Simulation summary

Calculations on ordered W0.5Mo0.5Si2 [#141] with DFT (PBEsol) yield a near-Fermi-level density of states (DOS, window half-width ≈ 0.4 eV) of 0.122 states/eV per atom.